{"formula": "solid Sc(C13H28N3)(C5H5)2 (C13H28N3 has SMILES CC(C)N=C([N-]C(C)C)N(C(C)C)C(C)C)", "case": "molecular crystal, space group P21/c, 4 formula units per primitive cell, hypothetical packing copied from the Y analogue", "xc": "r2SCAN-D4//rev-vdW-DF2", "remark": "the same calculation in rev-vdW-DF2 missed its lab check on differences between like compounds", "electronic energy change on sublimation (no vibrational terms) [kJ/mol]": 123.7, "Δ_subH at 298 K (approximated by static Δ_subE − 2RT) [kJ/mol]": 118.8, "D4 dispersion contribution to the static sublimation energy [kJ/mol]": 86.1}
{"formula": "solid Hg(SiMe3)2", "case": "molecular crystal, space group Ccce, 4 formula units per primitive cell", "xc": "r2SCAN+rVV10//rev-vdW-DF2", "remark": "the same calculation in rev-vdW-DF2 missed its lab check on differences between like compounds", "electronic energy change on sublimation (no vibrational terms) [kJ/mol]": 97.8, "solid-to-gas enthalpy change at 298 K [kJ/mol]": 93.4}
{"formula": "Cr(C5H5)(CO)3H(cr)", "case": "molecular crystal, space group P21/c, 4 formula units per primitive cell", "xc": "r2SCAN+rVV10//rev-vdW-DF2", "remark": "the same calculation in rev-vdW-DF2 missed its lab check on differences between like compounds", "electronic energy change on sublimation (no vibrational terms) [kJ/mol]": 89.5, "solid-to-gas enthalpy change at 298 K [kJ/mol]": 85.0}
{"formula": "solid C7H16BN (SMILES [BH3-][N+]12CCC(CC1)CC2)", "case": "molecular crystal, space group P213, 4 formula units per primitive cell", "xc": "r2SCAN-D4//rev-vdW-DF2", "remark": "the same calculation in rev-vdW-DF2 missed its lab check on differences between like compounds", "electronic energy change on sublimation (no vibrational terms) [kJ/mol]": 86.3, "solid-to-gas enthalpy change at 298 K [kJ/mol]": 81.1, "D4 dispersion contribution to the static sublimation energy [kJ/mol]": 40.3}